Simulation summary

DFT-r2SCAN predicts that Ag6AlSn in P4/mmm, No. 123 has an elastic constant C11 of 114 GPa, an elastic constant C12 of 90.8 GPa, an elastic constant C13 of 86.9 GPa, an elastic constant C33 of 113 GPa, an elastic constant C44 of 38.0 GPa and an elastic constant C66 of 43.7 GPa.
r²SCAN+rVV10 predicts that RuSe2 in C2/m, No. 12 has an onset of interband transitions of 0.44 eV, a solar-weighted absorptance of an optically thick sample of 54 %, a light transmittance τv of a 10 nm layer of 22 %, a hyperbolic window width of 0.00 eV and a mean imaginary dielectric constant ε₂ due to interband transitions at wavelengths of 800 to 2500 nm of 12.
DFT-r2SCAN gives AcMgO6Os in P312, No. 149 a formation energy from the elements of -2.26 eV atom⁻¹.
r²SCAN+rVV10 predicts that PtSe5Ta in Cmcm, No. 63 has a V/N of 22.7 Å³ per atom.
DFT-HSE06 predicts that C30H40CoN6 in P-1, No. 2 has a theoretical band gap of 3.77 eV.
DFT-r2SCAN predicts that Sc2InP in R-3m has an unscreened Drude ħω_p of 4.01 eV, an unscreened plasma energy (minimum over polarisation directions) of 3.13 eV, a lowest plasmon energy ħω_pl of 15.07 eV, a solar-weighted absorptance of an optically thick sample of 51 %, a light transmittance τv of a 10 nm layer of 27 % and a hyperbolic window width of 0.00 eV.
DFT-r2SCAN predicts that Ca3Ga2Si2 in C2/m, No. 12 has a density of states at the Fermi energy of 0.34 per eV per atom.
DFT-r2SCAN gives Mg16CrAl12 in R3m an occupation n_3d per Cr atom of 5.1, a chromium 3d band centre (filled states only, Fermi level at zero) of -2.00 eV, an occupation n_3p per Al atom of 3.0 and an aluminum 3p band centre (filled states only, Fermi level at zero) of -3.23 eV.